Computed values

formula, case, method, remark, "G_rel of the reactant complex (RC) at 25 °C, with the infinitely separated reactants set to zero [kJ/mol]", "ΔG(INT1, adduct) at 25 °C relative to separated reactants [kJ/mol]", "relative Gibbs energy of the adduct INT2 (25 °C, separated reactants as zero) [kJ/mol]", free energy of the third transition state (Si-N bond breaking) with respect to the isolated reactants at 25 °C [kJ/mol], "relative free energy of the product complex (PC) at 25 °C, with the sum of the isolated reactants set to zero [kJ/mol]"
aqueous-phase hydrolysis of the Si-N linkage by water in the Si(OH)3-NHCH3 cluster representing SiCN, "microsolvated by 3 additional waters, in pure water, associative channel", ωB97M-V/SMD//B3LYP-D4, this method missed its lab check, 10.5, 51.7, -13.1, -2.1, -35.6